Computed values

ZnZr<sub>32</sub>Te<sub>31</sub> (No. 8) | r²SCAN | ΔE<sub>f</sub> -1.0 eV/atom
Nb<sub>3</sub>VO<sub>8</sub> (No. 8) | r2SCAN+U | ΔE<sub>f</sub> -2.8 eV/atom